First-principles data

Crystal & Space group & System & Functional & Remark & Result \\
\hline
Ca_ad on the Al-terminated (112) surface of Al₄Ca (I4/mmm) & - & without reconstruction, thermodynamically most stable termination & RPBE & the same calculation in r2SCAN missed its lab check on pure metals' adatoms & Em (∥ [1̄10]) 0.61 eV; E_f + Em, diffusion ∥ [1̄10], stoichiometric, 300 °C 1.67 eV; migration energy perpendicular to [1̄10] 1.14 eV; diffusion activation energy normal to [1̄10], including the defect formation energy, for the stoichiometric crystal at 300 °C 2.20 eV \\
HfSi & Pnma & interstitial Si & DFT (r2SCAN) & this method missed its lab check on diffusion in compounds & migration barrier along the a axis 1.11 eV; sum of defect formation energy and migration barrier along a, stoichiometric crystal at 300 °C 5.97 eV; migration barrier along b 1.66 eV; E_f + Em for diffusion along [010], stoichiometric crystal at 300 °C 6.52 eV; activation energy for migration along [001] 1.66 eV; defect formation energy plus migration barrier along the c axis, stoichiometric crystal at 300 °C 6.52 eV \\
tetragonal WSi₂ (tungsten silicide) & I4/mmm & titanium diffusion via vacancies, on the W sublattice, in a pair with one W vacancy & PBEsol on r2SCAN geometries & not checked against measurements; an upper bound; activation energies built on it missed their lab check & Em in the (001) plane 6.75 eV; highest saddle-point energy for solute jumps, relative to the most stable solute–vacancy pair 5.19 eV \\
monoclinic ZrO2 & P21/c & C migration by the interstitial mechanism, path: the lowest for long-range travel along one line, charge +4 & DFT (r2SCAN) & not checked against measurements & migration barrier Em 0.77 eV \\
diffusion of the Co self-interstitial along the Σ11 (113)[1-10] symmetric tilt grain boundary in fluorite CoSi2 & - & - & DFT (r2SCAN) & not checked against measurements & activation energy for migration along [11̄0] 2.15 eV \\
zinc-blende SiGe & F-43m & P migration by the interstitial mechanism, an ordered alloy, path: the lowest for long-range travel, charge -1 & hybrid DFT (HSE06) & not checked against measurements & migration barrier Em 0.70 eV \\
CaSi2 & R-3m & Si on Ca's site paired with one Ca vacancy & RPBE & the same calculation in r2SCAN missed its lab check on diffusion in compounds; a lower path may exist & Em in the basal plane 0.76 eV; Q⊥c (formation plus migration), stoichiometric crystal at 300 °C 3.05 eV; activation energy for basal migration, measured from the lowest-lying metastable configuration on the path 0.75 eV \\
tetragonal Ti₂N (dititanium nitride) & P4₂/mnm & gold diffusion via vacancies, on the Ti sublattice, in a pair with one Ti vacancy & optB86b-vdW on r2SCAN geometries & not checked against measurements; activation energies built on it missed their lab check & Em along [001] 2.36 eV; upper bound on the migration barrier for three-dimensional diffusion 2.68 eV; highest saddle-point energy for solute jumps, relative to the most stable solute–vacancy pair 0.92 eV \\